Computed values

Formula	Space group	System	Functional	Remark	E_vac − E_F [eV]
Mg3Y3Ir2Au	No. 189	(10-10) facet, slab thickness = 12.7 Å	r2SCAN	-	2.93
Ru4Ni	No. 71	(110) facet, slab thickness = 8.6 Å	PBEsol	-	5.17
BaSrGe3	No. 63	(100) facet, slab thickness = 9.7 Å	r2SCAN	-	3.11
Ca3RhIn3Ge2	-	film with its surfaces parallel to the (10-10) planes, ≈13-Å-thick layer with the outermost Ca substituted by Sr, indices in the ordered crystal's lattice basis	optPBE-vdW	-	2.99
Mn3Co5Ni2	No. 123	(110) facet, slab thickness = 3.4 Å	HSE06	not the ground state; doubtful	4.03
V5Mn6Si	No. 65	(010) facet, slab thickness = 12.0 Å	PBEsol	doubtful	5.05
AlBiS2	No. 166	(11-20) facet, slab thickness = 8.7 Å	mBEEF	-	5.03
HfNb2VC4	No. 139	(100) facet, slab thickness = 4.4 Å	optPBE-vdW	-	3.52
TaTcIrAl	No. 216	(110) facet, slab thickness = 13.1 Å	rev-vdW-DF2	-	4.93
Ni3Si4	No. 12	(010) facet, slab thickness = 3.6 Å	r2SCAN	-	4.88
Nb2TiSe6	-	As substituting for Se (next to 1 Nb and 2 Ti) in a sheet, 1 in 18	r2SCAN+rVV10	-	5.16
Mg3PdAl3Ge2	No. 189	(10-10) facet, slab thickness = 17.5 Å	PBEsol	-	3.95
Co3AuSn2	No. 164	(10-10) facet, slab thickness = 11.2 Å	r2SCAN+rVV10	-	4.48
La3FeC3	No. 63	(001) facet, slab thickness = 13.6 Å	PBEsol	-	2.77
AgGa2Al3	C2/m	(010) surface, 4.3 Å film	HSE06	-	4.40
MgCo4Ge6	No. 121	(001) facet, slab thickness = 12.9 Å	HSE06	-	5.01